| Compound | Symmetry | System | Functional | Remark | Result |
|---|---|---|---|---|---|
| ZrIn2(001) surface | #141 | sites: 1 | RPA, on RPBE's structures | - | adsorption energy of H in the RPA 0.10 eV; adsorption energy of N in the RPA -0.72 eV; adsorption energy of H less that of N in the RPA 0.82 eV |
| PtCuZn2(001) surface | #139 | - | RPA, on RPBE's structures | - | adsorption energy of H in the RPA -0.11 eV |
| MgPd7Si2(001) surface | #139 | - | RPA, on RPBE's structures | - | adsorption energy of H in the RPA -0.33 eV; adsorption energy of CO in the RPA -1.10 eV; adsorption energy of H less that of CO in the RPA 0.77 eV |
| Ta4Ir5Ga(001) surface | #10 | sites: 1 | RPA, on RPBE's structures | - | adsorption energy of H in the RPA -0.38 eV |
| Nb2ZnAl7(001) surface | #38 | sites: 1 | RPA, on RPBE's structures | - | adsorption energy of H in the RPA -0.10 eV; adsorption energy of N in the RPA -1.54 eV; adsorption energy of H less that of N in the RPA 1.43 eV |
| NiRhAl2(102) surface | #123 | sites: 1 | RPA, on RPBE's structures | - | adsorption energy of H in the RPA -0.42 eV |
| Ti3TaC4 | Pm-3m | (100) surface, sites: 1 | RPA, on RPBE's structures | - | adsorption energy of H in the RPA -0.25 eV |
| Ni3Pd(001) surface | #129 | sites: 1 | RPA, on RPBE's structures | - | adsorption energy of H in the RPA -0.22 eV |
| Mg2PN3(100) surface | #36 | sites: 1 | the study of adsorption in the RPA (on RPBE's orbitals and r2SCAN's structures) | - | adsorption energy of H in the RPA 0.78 eV |
| Pt2GaSi(101) surface | #31 | sites: 2 | RPA, on RPBE's structures | - | adsorption energy of H in the RPA -0.67 eV; adsorption energy of CO in the RPA -0.21 eV; adsorption energy of H less that of CO in the RPA -0.45 eV |
| LiPtZn2(110) surface | #225 | sites: 1 | RPA, on RPBE's structures | relaxed again to a volume 8% larger than its try's | adsorption energy of H in the RPA -0.15 eV |
| Pt2GeSi | Pmc21 | (110) surface, sites: 2 | RPA, on RPBE's structures | - | adsorption energy of H in the RPA -0.59 eV; adsorption energy of CO in the RPA -0.16 eV; adsorption energy of H less that of CO in the RPA -0.43 eV |
| PtIn | P63/mmc | (10-10) surface, sites: 2 | RPA, on RPBE's structures | - | adsorption energy of H in the RPA -0.39 eV; adsorption energy of CO in the RPA -0.84 eV; adsorption energy of H less that of CO in the RPA 0.44 eV |
| TiNi3-type ThPd3(0001) surface | - | sites: 2 | RPA, on RPBE's structures | - | adsorption energy of H in the RPA -0.50 eV; adsorption energy of CO in the RPA -0.45 eV; adsorption energy of H less that of CO in the RPA -0.04 eV |
| Pt3Ga2Si4(010) surface | #59 | - | RPA, on RPBE's structures | - | adsorption energy of H in the RPA -0.42 eV; adsorption energy of CO in the RPA -0.53 eV; adsorption energy of H less that of CO in the RPA 0.10 eV |
| half-Heusler MgPdSb(110) surface | #216 | sites: 1 | RPA, on RPBE's structures | - | adsorption energy of H in the RPA 0.01 eV; adsorption energy of CO in the RPA -0.58 eV; adsorption energy of H less that of CO in the RPA 0.59 eV |